First-principles data

When KPt2S3 [R-3m] (at 600 K) is calculated with r2SCAN, the median heat-carrier speed in the least thermally conductive direction is 1.0 km s⁻¹ and the median lifetime of heat-carrying phonons along the direction of lowest thermal conductivity is 8.7 ps.

We ran r2SCAN on rock-salt lithium chloride [Fm-3m, cubic] and found that its vibrational Helmholtz free energy at 50 K is 36 meV/atom, its vibrational Helmholtz free energy at 100 K is 34 meV/atom, its vibrational Helmholtz free energy at 200 K is 19 meV/atom, its vibrational Helmholtz free energy at 298 K is -7 meV/atom, its vibrational Helmholtz free energy at 600 K is -127 meV/atom and its vibrational Helmholtz free energy at 1000 K is -345 meV/atom.